With r2SCAN+rVV10, we obtain for BaLa2Se4 [I-42d] a total magnetic moment per atom of 0.00 μ_B/atom.

With r²SCAN, we obtain for Ag3ThO4 [Pm-3n] a total magnetic moment per atom of 0.00 μ_B/atom.

Calculations on Ba6Po2Ru [Fm-3m, cubic] with r2SCAN+rVV10 yield a total magnetic moment per atom of 0.00 μ_B/atom.

With r²SCAN, we obtain for Ni2Si3Zr3 [Pnma, orthorhombic] a total magnetic moment per atom of 0.00 μ_B/atom.

Calculations on Ac2O7Pb2 [Imma, orthorhombic] with r2SCAN+rVV10 yield a total magnetic moment per atom of 0.00 μ_B/atom.

With r²SCAN, we obtain for O4SnTi [Pbcn, orthorhombic] a total magnetic moment per atom of 0.00 μ_B/atom.

With r²SCAN, we obtain for Mo5O2S8 [Cmcm, orthorhombic] a total magnetic moment per atom of 0.00 μ_B/atom.

Calculations on Bi4K5LaTe10 [C2/m, monoclinic] with r2SCAN+rVV10 yield a total magnetic moment per atom of 0.00 μ_B/atom.

With PBE0, we obtain for AlLuO3 [Pnma, orthorhombic] a total magnetic moment per atom of 0.00 μ_B/atom.

With r²SCAN, we obtain for CuSe [F-43m, cubic] a total magnetic moment per atom of 0.00 μ_B/atom.

Calculations on NiO12W3Zr [R-3, rhombohedral] with HSE (remark: the magnetic order is undecided) yield a total magnetic moment per atom of 0.12 μ_B/atom.

Calculations on NiAs-type MnSb [P63/mmc] with r²SCAN yield a total magnetic moment per atom of 1.86 μ_B/atom. Experiment gives it a saturation moment per atom of 1.75 μB (NiAs type, extrapolated to 0 K).

With r²SCAN, we obtain for BaS [Pm-3m] a total magnetic moment per atom of 0.00 μ_B/atom.

With r²SCAN, we obtain for O4PdTa [Cmmm, orthorhombic] a total magnetic moment per atom of 0.00 μ_B/atom.

Calculations on AgAl2CuSe4 [I-42m, tetragonal] with r²SCAN yield a total magnetic moment per atom of 0.00 μ_B/atom.

Calculations on PbCu2SiS4 [I-42m] with HSE yield a total magnetic moment per atom of 0.00 μ_B/atom.